Compound	Symmetry	Case	measured	Functional	Remark	Result
Sr2HfS4	Pbam	-	-	optPBE-vdW	doubtful: it includes the strain energy of another functional's geometry	formation energy -2.11 eV per atom
Fe3PtNi4	R-3m	neutral Pt-on-Fe antisite, 32-atom cell	-	r2SCAN	doubtful	net spin moment of the cell 46.68 μB
rhombohedral lithium niobate	R3c, #161	Zn replacing Li (Zn_Li), site fraction 1/8	undoped LiNbO3 (trigonal, R3c): band gap 4.0 eV	r2SCAN0	doubtful: the k-mesh, or the interpolation on it, may be too coarse	theoretical widest gap near the Fermi level 4.658 eV
Mg4Ag5Zn	P4/mmm	-	-	PBEsol	-	formation energy -0.22 eV per atom
CuGaLaNi(11-20) surface	R3m, #160	slab thickness = 6.3 Å	-	HSE06	-	density of states within about 0.2 eV of the Fermi level 0.604 states/eV per atom
Ag3InMg4	P4/mmm, #123	Ga replacing In (Ga_In), site fraction 1/4	-	OFR2	-	density of states within about 0.4 eV of the Fermi level 0.275 states/eV per atom
CuIn	P6/mmm, #191	-	-	PET-OMAD-S (machine-learned potential)	-	volume 18.0 Å³ per atom
CoCrGe	P63/mmc, #194	Al replacing Ge (Al_Ge), site fraction 1/12	-	r2SCAN+rVV10	-	density of states within about 0.4 eV of the Fermi level 0.564 states/eV per atom; spin polarisation near the Fermi level 23.25 %; net spin moment of the cell 39.35 μB; largest spin moment on one atom 2.854 μB
Ni2In3	P-3m1	Sc substituting for Ni, 5.56% Sc	-	r2SCAN+SOC	-	density of states within about 0.4 eV of the Fermi level 0.338 states/eV per atom
I2OTh	R3m, #160	2D sheet, 4 layers thick	-	TASK	-	ionization potential 6.14 eV
B2CrMg2MnY4	I4/mmm, #139	-	-	SCAN+rVV10	doubtful: it includes the strain energy of another functional's geometry	energy of mixing from MgY2CrB and MgY2MnB in the P4/mmm structure -9.472 meV/atom
Mg2TaN3	Cmc21	-	-	HSE06	-	volume 13.2 Å³ per atom
PbCdSn3Te5	Cm	-	-	r2SCAN	-	density of states within about 0.4 eV of the Fermi level 0.152 states/eV per atom
K3NbSe2Te2	Fmm2	Bi substituting for Te, 1 in 8	-	mBEEF	-	theoretical gap between filled and empty levels 0.365 eV
Sc2Pd2Ge3	P21/m	-	-	PBEsol	-	density of states within about 0.4 eV of the Fermi level 0.455 states/eV per atom
As4Ga3In	Pm, #6	Te replacing As (Te_As) (site 3 of 4), site fraction 1/16	-	r2SCAN	doubtful	substitution energy 1.00 eV
AsCuZn(0001) surface	P-3m1, #164	slab thickness = 21.6 Å	-	HSE06	-	work function 5.35 eV
Au5Pd4Sc(001) surface	P-1, #2	slab thickness = 6.1 Å	-	WC	-	work function 5.08 eV
CaMg3(0001) surface	P63/mmc, #194	slab thickness = 10.6 Å	-	HSE06	-	work function 3.61 eV
Au2Nb	P6/mmm, #191	W replacing Nb (W_Nb), site fraction 1/9	-	r2SCAN+rVV10	-	density of states within about 0.4 eV of the Fermi level 0.395 states/eV per atom
CuO7P2Pd	C2, #5	neutral Kr interstitial defect (Kr_i), relative to the pure elements, supercell of 33 atoms	-	r2SCAN	not the ground state; doubtful: it includes the strain energy of another functional's geometry	formation energy 1.93 eV
Nb2TiVO8	Imm2	-	-	r2SCAN	-	lattice constant a 6.658 Å; lattice constant b 6.660 Å; lattice constant c 6.035 Å
Br2INa(11-20) surface	P63/mmc, #194	slab thickness = 11.5 Å	-	r2SCAN	-	electron affinity 4.50 eV
Cr5Ir(110) surface	P4/mmm, #123	slab thickness = 6.0 Å	-	optB88-vdW	doubtful: it includes the strain energy of another functional's geometry	surface energy 3.11 J/m²